Relaxed structures from a DFT study of these cases:
- (tert-butylimido)tris(dimethylamido)tantalum adsorbed on a full inhibitor layer of aniline (bound by aniline → C6H6N* + ½ H2; 2.7 per nm²) on bare W(110)
- the reaction Ta(NtBu)(NMe2)3 → C10H26N4Ta* + H* (by C-H scission; Ta(NtBu)(NMe2)3 = (tert-butylimido)tris(dimethylamido)tantalum) at a full inhibitor layer of aniline (bound by aniline → C6H6N* + ½ H2; 2.7 per nm²) on bare W(110)
- the reaction [C6H5N]H* + Ta(NtBu)(NMe2)3 → [C6H5N]Ta(NtBu)(NMe2)2* + HNMe2 (Ta(NtBu)(NMe2)3 = (tert-butylimido)tris(dimethylamido)tantalum) at a full inhibitor layer of aniline (bound by aniline → C6H6N* + ½ H2; 2.7 per nm²) on bare W(110)
- the reaction Ta(NtBu)(NMe2)3 → Ta(NtBu)(NMe2)2* + NMe2* (Ta(NtBu)(NMe2)3 = (tert-butylimido)tris(dimethylamido)tantalum) at a full inhibitor layer of aniline (bound by aniline → C6H6N* + ½ H2; 2.7 per nm²) on bare W(110)
- (tert-butylimido)tris(dimethylamido)tantalum adsorbed on a full inhibitor layer of aniline (bound by aniline → C6H6N* + ½ H2; 2.7 per nm²), less one molecule per cell, on bare W(110)
- the reaction Ta(NtBu)(NMe2)3 → C10H26N4Ta* + H* (by C-H scission; Ta(NtBu)(NMe2)3 = (tert-butylimido)tris(dimethylamido)tantalum) at a full inhibitor layer of aniline (bound by aniline → C6H6N* + ½ H2; 2.7 per nm²), less one molecule per cell, on bare W(110)
- the reaction [C6H5N]H* + Ta(NtBu)(NMe2)3 → [C6H5N]Ta(NtBu)(NMe2)2* + HNMe2 (Ta(NtBu)(NMe2)3 = (tert-butylimido)tris(dimethylamido)tantalum) at a full inhibitor layer of aniline (bound by aniline → C6H6N* + ½ H2; 2.7 per nm²), less one molecule per cell, on bare W(110)
- the reaction Ta(NtBu)(NMe2)3 → Ta(NtBu)(NMe2)2* + NMe2* (Ta(NtBu)(NMe2)3 = (tert-butylimido)tris(dimethylamido)tantalum) at a full inhibitor layer of aniline (bound by aniline → C6H6N* + ½ H2; 2.7 per nm²), less one molecule per cell, on bare W(110)

They can include metastable forms and reference structures, such as a clean host or a free molecule. Learned potentials proposed many of the starting structures, and made any amorphous part.

A slab (C28H45N7TaW84), relaxed in r2SCAN+rVV10 with the first 42 atoms held:
165
Lattice="12.9382 0 0 -5.9863 11.47 0 0 0 27.5" pbc="T T F"
W 3.862 0.273 6
W 11.586 0.819 6
W 6.373 1.365 6
W 1.159 1.912 6
W 8.883 2.458 6
W 3.669 3.004 6
W -1.545 3.55 6
W 6.179 4.096 6
W 0.965 4.643 6
W 8.69 5.189 6
W 3.476 5.735 6
W -1.738 6.281 6
W 5.986 6.827 6
W 0.772 7.374 6
W 8.497 7.92 6
W 3.283 8.466 6
W -1.931 9.012 6
W 5.793 9.558 6
W 0.579 10.104 6
W -4.635 10.651 6
W 3.09 11.197 6
W 0 0 8.235
W 7.724 0.546 8.235
W 2.51 1.092 8.235
W 10.235 1.639 8.235
W 5.021 2.185 8.235
W -0.193 2.731 8.235
W 7.531 3.277 8.235
W 2.317 3.823 8.235
W 10.042 4.37 8.235
W 4.828 4.916 8.235
W -0.386 5.462 8.235
W 7.338 6.008 8.235
W 2.124 6.554 8.235
W -3.09 7.101 8.235
W 4.635 7.647 8.235
W -0.579 8.193 8.235
W 7.145 8.739 8.235
W 1.931 9.285 8.235
W -3.283 9.832 8.235
W 4.441 10.378 8.235
W -0.772 10.924 8.235
W 3.871 0.277 10.444
W 3.289 8.446 10.447
W 0.588 10.103 10.429
W 3.118 11.162 10.415
W 11.592 0.833 10.457
W 6.355 1.366 10.46
W 1.151 1.92 10.525
W 8.888 2.454 10.469
W 3.645 3.014 10.485
W -1.543 3.575 10.474
W 6.198 4.085 10.457
W 0.96 4.65 10.512
W 8.693 5.186 10.469
W 3.46 5.744 10.485
W -1.753 6.293 10.478
W 6.001 6.816 10.467
W 0.748 7.379 10.457
W 8.492 7.921 10.483
W -1.928 9.03 10.477
W 5.811 9.549 10.516
W -4.626 10.66 10.504
W 7.839 0.51 12.56
W 10.263 1.666 12.601
W 10 4.345 12.641
W 4.858 4.863 12.633
W 2.065 6.567 12.64
W -0.59 8.267 12.613
W -3.269 9.824 12.637
W 4.409 10.41 12.587
W 2.635 1.069 12.707
W 5.043 2.155 12.656
W -0.18 2.755 12.672
W 7.522 3.273 12.708
W -0.467 5.512 12.744
W 7.341 6.012 12.699
W -3.072 7.144 12.655
W 4.639 7.621 12.727
W 7.104 8.737 12.694
W 1.928 9.241 12.681
W -0.685 10.946 12.713
W 12.799 0.002 12.831
W 2.279 3.912 12.832
H 9.191 3.092 13.791
N 6.317 2.196 14.362
N 1.017 3.099 14.42
N 2.655 5.579 14.409
C -2.193 5.684 14.43
C 6.668 0.806 14.555
C 4.036 5.985 14.573
C -5.056 10.367 14.639
C 2.497 10.579 14.636
C -3.706 11.035 14.6
C 8.084 0.52 14.707
C 1.041 1.699 14.665
C 2.321 1.031 14.829
C 4.96 4.888 14.812
H 10.088 4.852 14.82
C 6.379 5.214 14.847
H -2.686 6.638 14.768
C 5.849 7.646 14.832
C 0.113 9.888 14.787
C 6.85 6.564 14.901
C 4.427 7.353 14.889
C 1.539 9.514 14.855
C -0.331 11.268 14.861
C -0.199 1.047 14.997
N -0.829 5.548 15.026
H 0.488 7.223 14.966
H 7.922 9.333 14.99
H 3.525 10.386 14.976
H -2.923 10.495 15.141
C 6.714 11.111 15.084
H 8.737 1.235 15.197
H 6.047 2.678 15.22
H 0.632 3.692 15.155
H -0.583 9.182 15.224
H 11.875 1.647 15.262
H 7.041 4.458 15.25
H 2.126 5.527 15.28
H 6.121 8.569 15.331
H 4.579 4.032 15.364
H 3.743 8.015 15.407
H 4.789 0.069 15.458
H 3.023 1.452 15.544
H 7.756 6.755 15.468
H 1.816 8.706 15.526
H 5.867 10.604 15.529
C -0.258 6.78 15.627
H -1.049 7.496 15.847
H -3.523 8.024 16.433
H 8.239 2.634 16.464
H 0.241 6.546 16.58
H 8.565 4.362 16.653
Ta -1.464 4.669 16.896
H 10.082 1.012 16.956
H 0.518 2.492 16.982
N 10.222 3.121 17.023
C 8.788 3.375 17.056
H -2.134 8.732 17.273
C -3.124 8.293 17.415
H 1.953 3.401 17.462
H 11.596 1.63 17.625
C 10.522 1.809 17.571
N -2.286 6.014 17.707
H 7.936 6.32 17.709
C 0.936 3.122 17.771
H -3.775 9.056 17.85
N 0.115 4.298 18.022
H 8.406 3.337 18.086
C -3.052 7.062 18.331
H 10.11 1.707 18.585
C 8.465 6.567 18.631
H 1.013 2.503 18.674
H 1.665 5.445 18.871
C 0.655 5.088 19.113
H 7.895 7.341 19.152
H 8.502 5.676 19.259
H 0.016 5.945 19.307
H -1.36 7.833 19.45
C -2.366 7.456 19.645
H 0.73 4.487 20.029
H -2.934 8.239 20.153
H -2.293 6.592 20.309

A slab (C28H45N7TaW84), relaxed in r2SCAN+rVV10 with the first 42 atoms held:
165
Lattice="12.9382 0 0 -5.9863 11.47 0 0 0 27.5" pbc="T T F"
W 3.862 0.273 6
W 11.586 0.819 6
W 6.373 1.365 6
W 1.159 1.912 6
W 8.883 2.458 6
W 3.669 3.004 6
W -1.545 3.55 6
W 6.179 4.096 6
W 0.965 4.643 6
W 8.69 5.189 6
W 3.476 5.735 6
W -1.738 6.281 6
W 5.986 6.827 6
W 0.772 7.374 6
W 8.497 7.92 6
W 3.283 8.466 6
W -1.931 9.012 6
W 5.793 9.558 6
W 0.579 10.104 6
W -4.635 10.651 6
W 3.09 11.197 6
W 0 0 8.235
W 7.724 0.546 8.235
W 2.51 1.092 8.235
W 10.235 1.639 8.235
W 5.021 2.185 8.235
W -0.193 2.731 8.235
W 7.531 3.277 8.235
W 2.317 3.823 8.235
W 10.042 4.37 8.235
W 4.828 4.916 8.235
W -0.386 5.462 8.235
W 7.338 6.008 8.235
W 2.124 6.554 8.235
W -3.09 7.101 8.235
W 4.635 7.647 8.235
W -0.579 8.193 8.235
W 7.145 8.739 8.235
W 1.931 9.285 8.235
W -3.283 9.832 8.235
W 4.441 10.378 8.235
W -0.772 10.924 8.235
W 3.873 0.277 10.438
W 0.758 7.401 10.441
W 3.288 8.443 10.448
W 0.592 10.103 10.433
W 3.115 11.165 10.421
W 11.593 0.847 10.466
W 6.355 1.361 10.464
W 1.15 1.929 10.548
W 8.881 2.452 10.476
W 3.635 3.016 10.483
W -1.551 3.557 10.455
W 6.203 4.081 10.474
W 0.959 4.644 10.509
W 8.688 5.173 10.461
W 3.457 5.736 10.496
W -1.747 6.297 10.461
W 6 6.811 10.465
W 8.493 7.914 10.482
W -1.924 9.033 10.476
W 5.808 9.551 10.509
W -4.628 10.664 10.496
W 7.848 0.52 12.6
W 10.252 1.692 12.593
W 10.016 4.361 12.6
W 4.846 4.859 12.635
W -0.433 5.529 12.571
W -3.088 7.129 12.614
W -0.614 8.243 12.648
W -3.279 9.826 12.626
W 4.417 10.408 12.578
W 2.63 1.072 12.678
W 5.026 2.157 12.652
W 7.517 3.261 12.713
W 7.371 5.988 12.724
W 2.059 6.555 12.681
W 4.647 7.614 12.707
W 7.11 8.732 12.687
W 1.936 9.24 12.665
W -0.686 10.931 12.704
W 12.792 0.013 12.807
W -0.185 2.812 12.784
W 2.25 3.915 12.945
N 6.261 2.117 14.373
N 2.662 5.602 14.459
C 6.596 0.714 14.551
N 0.94 3.15 14.647
C 4.047 5.993 14.601
C -5.095 10.366 14.588
C -3.756 11.049 14.562
C 0.989 1.74 14.734
C 0.069 9.768 14.719
C 2.444 10.512 14.703
C 8.013 0.446 14.764
C 2.264 1.041 14.777
C 4.969 4.895 14.825
C 5.881 7.638 14.817
C 1.499 9.432 14.841
C -0.403 11.156 14.839
H -1.286 4.561 14.864
C 6.392 5.202 14.875
C 6.866 6.549 14.914
C 4.46 7.361 14.866
H 7.902 9.337 14.949
C -0.239 1.045 14.999
C 6.655 11.098 15.019
H -0.611 9.013 15.131
H 3.465 10.325 15.055
H -2.968 10.513 15.102
H 11.811 1.626 15.231
H 6.031 2.603 15.241
H 8.607 1.163 15.322
H 4.582 4.028 15.349
H 7.047 4.446 15.296
H 2.135 5.574 15.338
H 3.792 8.06 15.347
H 6.157 8.563 15.31
H 3.006 1.453 15.448
H 1.759 8.57 15.447
H 7.782 6.745 15.46
H 5.821 10.585 15.48
H -1.25 11.403 15.473
H 9.437 4.47 15.6
H -2.374 6.512 15.699
H 10.264 2.934 15.898
N -1.408 4.63 15.897
H -0.61 6.574 15.912
C 10.238 3.988 16.178
C -1.519 6.061 16.222
Ta 0.551 3.567 16.803
H 2.681 7.308 16.841
H 4.142 2.205 17.047
H 10.02 4.067 17.243
H 11.737 1.014 17.31
H -1.645 6.17 17.299
H 3.587 3.852 17.408
N 1.175 5.123 17.412
H 2.651 0.369 17.457
N 2.075 2.405 17.453
H 3.717 6.026 17.472
H 0.917 0.641 17.581
C 3.445 2.803 17.664
C 2.956 6.762 17.74
H 0.411 7.723 17.696
C 1.887 1.035 17.886
C 11.47 1.626 18.171
H 10.377 1.761 18.16
N -0.778 2.9 18.172
C 1.714 6.101 18.335
H 3.394 7.471 18.447
C 0.68 7.2 18.615
H 3.755 2.65 18.71
H 1.958 0.956 18.981
H 11.713 1.046 19.073
H -0.228 6.786 19.057
C -1.168 3.65 19.35
H -0.754 4.655 19.327
H 1.095 7.93 19.314
H 10.673 3.735 19.42
H 2.857 4.658 19.489
C 2.093 5.416 19.656
H 1.228 4.931 20.108
H -0.83 3.156 20.273
H 2.484 6.153 20.361

A slab (C26H38N6TaW84), relaxed in r2SCAN+rVV10 with the first 42 atoms held:
155
Lattice="12.9382 0 0 -5.9863 11.47 0 0 0 27.5" pbc="T T F"
W 3.862 0.273 6
W 11.586 0.819 6
W 6.373 1.365 6
W 1.159 1.912 6
W 8.883 2.458 6
W 3.669 3.004 6
W -1.545 3.55 6
W 6.179 4.096 6
W 0.965 4.643 6
W 8.69 5.189 6
W 3.476 5.735 6
W -1.738 6.281 6
W 5.986 6.827 6
W 0.772 7.374 6
W 8.497 7.92 6
W 3.283 8.466 6
W -1.931 9.012 6
W 5.793 9.558 6
W 0.579 10.104 6
W -4.635 10.651 6
W 3.09 11.197 6
W 0 0 8.235
W 7.724 0.546 8.235
W 2.51 1.092 8.235
W 10.235 1.639 8.235
W 5.021 2.185 8.235
W -0.193 2.731 8.235
W 7.531 3.277 8.235
W 2.317 3.823 8.235
W 10.042 4.37 8.235
W 4.828 4.916 8.235
W -0.386 5.462 8.235
W 7.338 6.008 8.235
W 2.124 6.554 8.235
W -3.09 7.101 8.235
W 4.635 7.647 8.235
W -0.579 8.193 8.235
W 7.145 8.739 8.235
W 1.931 9.285 8.235
W -3.283 9.832 8.235
W 4.441 10.378 8.235
W -0.772 10.924 8.235
W 3.87 0.276 10.445
W 0.752 7.398 10.445
W 3.287 8.442 10.45
W 0.59 10.103 10.432
W 3.118 11.165 10.421
W 11.595 0.848 10.472
W 6.354 1.361 10.46
W 1.149 1.926 10.543
W 8.885 2.454 10.475
W 3.635 3.01 10.483
W -1.553 3.565 10.463
W 6.201 4.078 10.466
W 0.957 4.647 10.518
W 8.689 5.173 10.458
W 3.455 5.741 10.495
W -1.75 6.299 10.46
W 5.998 6.813 10.459
W 8.49 7.92 10.474
W -1.923 9.033 10.475
W 5.808 9.551 10.508
W -4.628 10.664 10.494
W 7.847 0.522 12.587
W 10.248 1.682 12.601
W 10.004 4.353 12.627
W 4.858 4.854 12.627
W -0.446 5.54 12.622
W -3.081 7.138 12.594
W -3.283 9.832 12.636
W 4.42 10.403 12.579
W 2.64 1.068 12.707
W 5.034 2.153 12.654
W 7.511 3.258 12.705
W 7.366 5.99 12.685
W 2.049 6.552 12.694
W 4.654 7.614 12.713
W -0.61 8.237 12.655
W 7.11 8.733 12.681
W 1.938 9.238 12.658
W -0.68 10.929 12.703
W 12.811 0.032 12.802
W -0.206 2.831 12.778
W 2.266 3.896 12.883
N 6.289 2.113 14.366
N 2.743 5.581 14.405
C 6.627 0.711 14.548
N 0.942 3.06 14.549
C 4.115 5.978 14.566
C -5.014 10.305 14.588
C -3.686 11.013 14.597
C 0.996 1.661 14.703
C 0.089 9.769 14.719
C 2.467 10.502 14.702
C 8.044 0.438 14.754
C 2.295 1.008 14.817
C 5.041 4.881 14.803
H 9.463 5.164 14.777
C 5.916 7.64 14.81
C 1.517 9.431 14.835
C -0.376 11.157 14.837
C 6.46 5.205 14.853
C 6.913 6.559 14.896
C 4.496 7.347 14.869
C -0.212 0.947 15.001
H 7.988 9.276 14.95
C 6.728 11.012 15.024
H -0.586 9.012 15.135
H 3.489 10.307 15.05
H 6.06 2.601 15.233
H -2.903 10.494 15.155
H 8.648 1.156 15.302
H 11.862 1.504 15.337
H 7.125 4.458 15.277
H 2.183 5.581 15.284
H 6.187 8.557 15.318
H 4.653 4.03 15.356
H 7.831 6.769 15.433
H 3.816 8.011 15.387
H 1.773 8.547 15.403
H 2.998 1.443 15.522
H 10.054 3.614 15.468
H 5.898 10.479 15.469
H -1.217 11.41 15.475
H -2.489 7.267 15.598
C 9.886 4.671 15.693
Ta -0.118 4.396 15.849
N -1.851 5.334 16.116
H 9.096 4.733 16.458
C -2.115 6.706 16.478
N 1.038 5.505 16.682
H -1.201 7.188 16.822
H 2.628 7.729 17.089
H 1.573 2.416 17.158
N -0.458 2.984 17.226
H 3.714 5.512 17.203
H -2.88 6.766 17.265
H 0.458 1.11 17.584
C 0.658 2.185 17.705
H 0.978 7.985 17.681
H 10.49 3.396 17.764
C 1.699 5.944 17.896
C 1.917 7.46 17.87
H 10.977 1.699 17.953
C 11.312 2.744 18.045
C 3.059 5.25 18.037
H 2.935 4.165 18.052
H 0.844 2.37 18.772
H 2.321 7.804 18.825
H 3.552 5.554 18.964
H -0.163 6.078 19.001
H -1.403 2.917 19.108
C 0.814 5.599 19.102
H 0.657 4.523 19.165
H 1.277 5.943 20.031
